{"formula": "gas-phase dissociative ionization e⁻ + BMe2(NSi2H6) → BMe(NSi2H6) + CH3⁺ + 2 e⁻", "xc": "r2SCAN-D4//ωB97X-D3(BJ)", "remark": "not checked against measurements", "0 K thermochemical limit for the reaction [eV]": 14.12}
{"formula": "electron-induced heterolytic dissociation InH3(NH3) → InH3⁻ + NH3⁺ in the gas phase", "xc": "ωB97M-V//ωB97X-D3(BJ)", "remark": "not checked against measurements", "0 K thermochemical limit for the reaction [eV]": 10.32}
{"formula": "gas-phase dissociative ionization e⁻ + GeMe3(vinyl) → GeMe3 + C2H3⁺ + 2 e⁻", "xc": "B2GP-PLYP-D3(BJ)//ωB97X-D3(BJ)", "remark": "not checked against measurements", "0 K thermochemical limit for the reaction [eV]": 12.38}
{"formula": "gas-phase dissociative ionization e⁻ + SbH2(NHMe) → SbH(NHMe)⁺ + H + 2 e⁻", "xc": "PBE0-D3(BJ)//ωB97X-D3(BJ)", "remark": "not checked against measurements", "0 K thermochemical limit for the reaction [eV]": 9.57}
{"formula": "gas-phase EI fragmentation SiF2I + e⁻ → [SiFI]⁺ + F + 2e⁻", "xc": "r2SCAN-D4//ωB97X-D3(BJ)", "remark": "not checked against measurements", "0 K thermochemical limit for the reaction [eV]": 14.11}
{"formula": "electron-impact fragmentation of RuF2(CO)4 gas into the cation RuF(CO)4⁺ and the atomic anion F⁻", "xc": "B2GP-PLYP-D3(BJ)//ωB97X-D3(BJ)", "remark": "not checked against measurements", "0 K thermochemical limit for the reaction [eV]": 8.12}
{"formula": "gas-phase dissociative ionization e⁻ + GeH(NMe2)2 → GeH(NMe2)⁺ + NMe2 + 2 e⁻", "xc": "PBE0-D3(BJ)//ωB97X-D3(BJ)", "remark": "not checked against measurements", "0 K thermochemical limit for the reaction [eV]": 9.50}
{"formula": "dissociative electron attachment to gas-phase SiF3(SH) yielding SiF2(SH)⁻ + F", "xc": "PBE0-D3(BJ)//ωB97X-D3(BJ)", "remark": "not checked against measurements", "0 K thermochemical limit for the reaction [eV]": 4.37}
{"formula": "gas-phase negative-ion formation process TeI + e⁻ → I + Te⁻", "xc": "ωB97M-V//ωB97X-D3(BJ)", "remark": "not checked against measurements", "0 K thermochemical limit for the reaction [eV]": -0.21}
{"formula": "gas-phase dissociative electron attachment e⁻ + MoMeF3 → MoF3⁻ + CH3", "xc": "B2GP-PLYP-D3(BJ)//ωB97X-D3(BJ)", "remark": "not checked against measurements; a ground state's spin is unsure", "0 K thermochemical limit for the reaction [eV]": 1.05}
{"formula": "gas-phase EI fragmentation pathway TaF5(AsH3) + e⁻ → TaF4(AsH3) + F⁺ + 2e⁻", "xc": "ωB97M-V//ωB97X-D3(BJ)", "remark": "not checked against measurements", "0 K thermochemical limit for the reaction [eV]": 23.56}
{"formula": "H⁻ production by DEA to gas-phase WH3 with WH2 as the neutral fragment", "xc": "PBE0-D3(BJ)//ωB97X-D3(BJ)", "remark": "not checked against measurements", "0 K thermochemical limit for the reaction [eV]": 2.21}
{"formula": "gas-phase dissociative ionization e⁻ + TiCp(OH)2 → TiCp(OH) + OH⁺ + 2 e⁻", "xc": "B2GP-PLYP-D3(BJ)//ωB97X-D3(BJ)", "remark": "not checked against measurements", "0 K thermochemical limit for the reaction [eV]": 17.79}
{"formula": "gas-phase EI fragmentation NiHI + e⁻ → [NiH]⁺ + I + 2e⁻", "xc": "PBE0-D3(BJ)//ωB97X-D3(BJ)", "remark": "not checked against measurements", "0 K thermochemical limit for the reaction [eV]": 10.83}
{"formula": "gas-phase dissociative electron attachment e⁻ + AlEtCl → AlEt + Cl⁻", "xc": "r2SCAN-D4//ωB97X-D3(BJ)", "remark": "not checked against measurements", "0 K thermochemical limit for the reaction [eV]": 0.43}
{"formula": "electron-impact fragmentation of C5F12 gas into the cation CF3CF2CF2CF2CF2⁺ and the atomic anion F⁻", "case": "parent molecule: perfluoropentane", "xc": "r2SCAN-D4//ωB97X-D3(BJ)", "remark": "not checked against measurements", "0 K thermochemical limit for the reaction [eV]": 10.71}